According to HSE06 + SOC, holes in Ca2VN3 (space group C2/c) has a Seebeck coefficient (1e+18 cm⁻³ doping, 600 K) of 724 uV/K, a Seebeck coefficient (1e+19 cm⁻³ doping, 600 K) of 526 uV/K, a Seebeck coefficient (1e+20 cm⁻³ doping, 600 K) of 330 uV/K and a Seebeck coefficient (1e+21 cm⁻³ doping, 600 K) of 142 uV/K. According to HSE06 + SOC, electrons in TlC3H2S (space group P-1) has a Seebeck coefficient (1e+18 cm⁻³ doping, 600 K) of -606 uV/K, a Seebeck coefficient (1e+19 cm⁻³ doping, 600 K) of -410 uV/K, a Seebeck coefficient (1e+20 cm⁻³ doping, 600 K) of -234 uV/K and a Seebeck coefficient (1e+21 cm⁻³ doping, 600 K) of -97 uV/K. According to HSE06 + SOC, hole transport in Cu3 Se2 Ta1 Te2 (space group Cmm2, No. 35) has a Seebeck coefficient (1e+18 cm⁻³ doping, 600 K) of 490 uV/K, a Seebeck coefficient (1e+19 cm⁻³ doping, 600 K) of 296 uV/K, a Seebeck coefficient (1e+20 cm⁻³ doping, 600 K) of 137 uV/K and a Seebeck coefficient (1e+21 cm⁻³ doping, 600 K) of 79 uV/K. According to HSE06 + SOC, conduction-band electrons in As1 Ge1 P1 Zn1 (space group Cc, No. 9) has a Seebeck coefficient (1e+18 cm⁻³ doping, 600 K) of -591 uV/K, a Seebeck coefficient (1e+19 cm⁻³ doping, 600 K) of -397 uV/K, a Seebeck coefficient (1e+20 cm⁻³ doping, 600 K) of -222 uV/K and a Seebeck coefficient (1e+21 cm⁻³ doping, 600 K) of -95 uV/K. According to HSE06 + SOC, hole transport in Ag1 Ge1 Sc1 (space group P-62m, No. 189) has a Seebeck coefficient (1e+18 cm⁻³ doping, 600 K) of -8 uV/K, a Seebeck coefficient (1e+19 cm⁻³ doping, 600 K) of -8 uV/K, a Seebeck coefficient (1e+20 cm⁻³ doping, 600 K) of -1 uV/K and a Seebeck coefficient (1e+21 cm⁻³ doping, 600 K) of 49 uV/K. According to r2SCAN + SOC, hole transport in Au1 Ba1 F1 Se1 (space group Cmme, No. 67) has a Seebeck coefficient (1e+18 cm⁻³ doping, 600 K) of 533 uV/K, a Seebeck coefficient (1e+19 cm⁻³ doping, 600 K) of 335 uV/K, a Seebeck coefficient (1e+20 cm⁻³ doping, 600 K) of 144 uV/K and a Seebeck coefficient (1e+21 cm⁻³ doping, 600 K) of 71 uV/K. According to HSE06 + SOC, hole transport in Ca2 N1 P1 Zn1 (space group P2_1/m, No. 11) has a Seebeck coefficient (1e+18 cm⁻³ doping, 600 K) of 535 uV/K, a Seebeck coefficient (1e+19 cm⁻³ doping, 600 K) of 339 uV/K, a Seebeck coefficient (1e+20 cm⁻³ doping, 600 K) of 162 uV/K and a Seebeck coefficient (1e+21 cm⁻³ doping, 600 K) of 41 uV/K. According to r2SCAN + SOC, hole transport in As1 P1 Pt1 (space group P2_13, No. 198) (remark: The undoped crystal's own electrons and holes change the coefficient by 10 μV/K or more up to 10¹⁸ per cm³ at 900 K, and the second set's often at heavier doping and lower temperature too. Those values hang on the gap, and on giving electrons and holes the same relaxation time. r2SCAN usually makes a gap too narrow. HSE06 gives these bands a gap of 1.10 eV) has a Seebeck coefficient (1e+18 cm⁻³ doping, 600 K) of 615 uV/K, a Seebeck coefficient (1e+19 cm⁻³ doping, 600 K) of 419 uV/K, a Seebeck coefficient (1e+20 cm⁻³ doping, 600 K) of 231 uV/K and a Seebeck coefficient (1e+21 cm⁻³ doping, 600 K) of 80 uV/K. At the r2SCAN + SOC level, hole transport in F1 Hf1 O4 V1 (space group C2/m, No. 12) (remark: The holes are so heavy that they may hop rather than move in bands, which the calculation assumes) shows a Seebeck coefficient (1e+18 cm⁻³ doping, 600 K) of 804 uV/K, a Seebeck coefficient (1e+19 cm⁻³ doping, 600 K) of 606 uV/K, a Seebeck coefficient (1e+20 cm⁻³ doping, 600 K) of 407 uV/K and a Seebeck coefficient (1e+21 cm⁻³ doping, 600 K) of 203 uV/K. At the r2SCAN + SOC level, conduction-band electrons in Mo1 O6 Te1 (space group R-3, No. 148) shows a Seebeck coefficient (1e+18 cm⁻³ doping, 600 K) of -649 uV/K, a Seebeck coefficient (1e+19 cm⁻³ doping, 600 K) of -451 uV/K, a Seebeck coefficient (1e+20 cm⁻³ doping, 600 K) of -258 uV/K and a Seebeck coefficient (1e+21 cm⁻³ doping, 600 K) of -101 uV/K. According to r2SCAN + SOC, electrons in Na3TlO2 (space group Pnma) has a Seebeck coefficient (1e+18 cm⁻³ doping, 600 K) of -616 uV/K, a Seebeck coefficient (1e+19 cm⁻³ doping, 600 K) of -418 uV/K, a Seebeck coefficient (1e+20 cm⁻³ doping, 600 K) of -224 uV/K and a Seebeck coefficient (1e+21 cm⁻³ doping, 600 K) of -65 uV/K. According to r2SCAN + SOC, conduction-band electrons in Ge1 Se2 Sr1 (space group Pmc2_1, No. 26) (remark: The undoped crystal's own electrons and holes change the coefficient by 10 μV/K or more up to 10¹⁸ per cm³ at 900 K, and the second set's often at heavier doping and lower temperature too. Those values hang on the gap, and on giving electrons and holes the same relaxation time. r2SCAN usually makes a gap too narrow. HSE06 gives these bands a gap of 1.07 eV) has a Seebeck coefficient (1e+18 cm⁻³ doping, 600 K) of -467 uV/K, a Seebeck coefficient (1e+19 cm⁻³ doping, 600 K) of -272 uV/K and a Seebeck coefficient (1e+20 cm⁻³ doping, 600 K) of -107 uV/K. According to HSE06 + SOC, conduction-band electrons in Cu2 Ge1 S1 Te3 Zn1 (space group Cm, No. 8) has a Seebeck coefficient (1e+18 cm⁻³ doping, 600 K) of -357 uV/K, a Seebeck coefficient (1e+19 cm⁻³ doping, 600 K) of -229 uV/K and a Seebeck coefficient (1e+20 cm⁻³ doping, 600 K) of -110 uV/K. According to r2SCAN + SOC, conduction-band electrons in Mo2 O8 Zr1 (space group P-3m1, No. 164) has a Seebeck coefficient (1e+18 cm⁻³ doping, 600 K) of -684 uV/K, a Seebeck coefficient (1e+19 cm⁻³ doping, 600 K) of -486 uV/K, a Seebeck coefficient (1e+20 cm⁻³ doping, 600 K) of -293 uV/K and a Seebeck coefficient (1e+21 cm⁻³ doping, 600 K) of -121 uV/K. According to r2SCAN + SOC, holes in ErNiBC (space group P4/nmm) (remark: The undoped crystal's own electrons and holes change the coefficient by 10 μV/K or more up to 10²¹ per cm³ at 300 K, up to 10²¹ at 600 K and up to 10²¹ at 900 K, and the second set's often at heavier doping and lower temperature too. Those values, of which some even have their sign reversed, hang on the overlap, and on giving electrons and holes the same relaxation time. r2SCAN can close a real gap) has a Seebeck coefficient (1e+18 cm⁻³ doping, 600 K) of -4 uV/K, a Seebeck coefficient (1e+19 cm⁻³ doping, 600 K) of -4 uV/K, a Seebeck coefficient (1e+20 cm⁻³ doping, 600 K) of -4 uV/K and a Seebeck coefficient (1e+21 cm⁻³ doping, 600 K) of -6 uV/K. At the r2SCAN + SOC level, electrons in half-Heusler VCoSn (space group F-43m) (remark: The undoped crystal's own electrons and holes change the coefficient by 10 μV/K or more up to 10¹⁸ per cm³ at 600 K and up to 10¹⁹ at 900 K, and the second set's often at heavier doping and lower temperature too. Those values hang on the gap, and on giving electrons and holes the same relaxation time) shows a Seebeck coefficient (1e+18 cm⁻³ doping, 600 K) of -643 uV/K, a Seebeck coefficient (1e+19 cm⁻³ doping, 600 K) of -463 uV/K, a Seebeck coefficient (1e+20 cm⁻³ doping, 600 K) of -273 uV/K and a Seebeck coefficient (1e+21 cm⁻³ doping, 600 K) of -133 uV/K.